Within DFT-PBE, Ti2Cr3Si in P63/mmc is found to have a formation energy of -0.34 eV/atom. Within DFT-PBE, BaSrHfTiO6 in Cm (+2% uniaxial strain along [001], other dimensions held) (remark: doubtful) is found to have a directionally averaged hole effective mass (harmonic mean) of 1.474 m_0. Hf4Co7Ge6 in Im-3m (-1.5% biaxial strain in the (001) plane) was studied in PET-MAD-S 1.6 (machine-learned potential), where its volume equals 13.6 Å³ per atom. Within DFT-PBEsol, Sr2NiCoO6 in P4/mmm is found to have a volume of 10.8 Å³ per atom.